cesium calcium bromide(100) surface [No. 63] (t_film = 8.6 Å) was studied in r²SCAN, where its mean distance to the nearest neighbour equals 2.931 Å, its distance between the film's outermost nuclei equals 7.293 Å and its shortest distance between two atoms equals 2.710 Å.
A (100) thin film of NiRb3O2 (thickness ~9 Å, Na replacing the outermost Rb atoms) was studied in PBEsol, where its mean distance to the nearest neighbour equals 2.123 Å, its height between the outermost atoms equals 6.933 Å and its distance from a replaced site to the nearest atom of the rest of the film equals 2.149 Å.
Within r²SCAN, Al2NiLu(001) surface [No. 63] (t_film = 13.5 Å) is found to have a mean distance to the nearest neighbour of 2.493 Å, a distance between the film's outermost nuclei of 12.66 Å and a shortest distance between two atoms of 2.387 Å.
ZnAu4(10-11) surface [No. 166] (t_film = 5.0 Å) was studied in r²SCAN, where its mean distance to the nearest neighbour equals 2.637 Å, its distance between the film's outermost nuclei equals 3.658 Å and its shortest distance between two atoms equals 2.545 Å.
V3TiC2P2(11-20) surface [No. 156] (t_film = 6.1 Å) was studied in r²SCAN, where its mean distance to the nearest neighbour equals 2.076 Å, its distance between the film's outermost nuclei equals 5.380 Å and its shortest distance between two atoms equals 1.956 Å.
Within r2SCAN+rVV10, an ultrathin sheet of Pd2MnO6 [No. 162] (2-layer-thick film) is found to have a mean distance to the nearest neighbour of 1.934 Å, a height between the outermost atoms of 6.241 Å and a mean spacing of the layers of 4.306 Å.
Within PBEsol, a (11-20) thin film of CuMgAs (thickness ≈ 8 Å, indices referred to the ordered cell, Zn substituted for the outermost Mg) is found to have a mean distance to the nearest neighbour of 2.461 Å, a height between the outermost atoms of 6.837 Å and a distance from a replaced site to the nearest atom of the rest of the film of 2.492 Å.
Within HSE06, α-thorium tetrachloride(100) surface (t_film = 6.4 Å) is found to have a mean distance to the nearest neighbour of 2.687 Å and a shortest distance between two atoms of 2.541 Å.
The (010) surface of SrV2O6 [C2/m] (3.6 Å film) was studied in r²SCAN, where its mean distance to the nearest neighbour equals 1.780 Å, its distance between the film's outermost nuclei equals 2.343 Å and its shortest distance between two atoms equals 1.670 Å.
Zn3AgRh2(010) surface [No. 65] (t_film = 6.3 Å) was studied in r²SCAN, where its mean distance to the nearest neighbour equals 2.579 Å, its distance between the film's outermost nuclei equals 4.646 Å and its shortest distance between two atoms equals 2.524 Å.
A (0001) thin film of ZrSc3 (thickness ~8 Å, Lu replacing the outermost Sc atoms) was studied in PBEsol, where its mean distance to the nearest neighbour equals 3.128 Å, its height between the outermost atoms equals 5.200 Å and its distance from a replaced site to the nearest atom of the rest of the film equals 3.200 Å.
Within HSE06, the (001) surface of scheelite-type ScVO4 [I41/a] (13.2 Å film) is found to have a mean distance to the nearest neighbour of 1.777 Å, a distance between the film's outermost nuclei of 12.45 Å and a shortest distance between two atoms of 1.675 Å.
Within HSE06, Li4NaNBr2(11-20) surface [No. 166] (t_film = 9.5 Å) is found to have a mean distance to the nearest neighbour of 2.225 Å, a distance between the film's outermost nuclei of 8.277 Å and a shortest distance between two atoms of 1.840 Å.
Within HSE06+D3, a sheet of GaTe [R-3m] (3 layers) is found to have a mean distance to the nearest neighbour of 2.553 Å, a height between the outermost atoms of 22.14 Å and a mean spacing of the layers of 8.601 Å.
Co4LaB4(001) surface [No. 86] (t_film = 3.8 Å) was studied in r²SCAN, where its mean distance to the nearest neighbour equals 1.971 Å, its distance between the film's outermost nuclei equals 2.321 Å and its shortest distance between two atoms equals 1.818 Å.
Within r²SCAN, the (001) surface of SrCa3Rh [P-1] (7.0 Å film) is found to have a mean distance to the nearest neighbour of 2.711 Å, a distance between the film's outermost nuclei of 6.719 Å and a shortest distance between two atoms of 2.620 Å.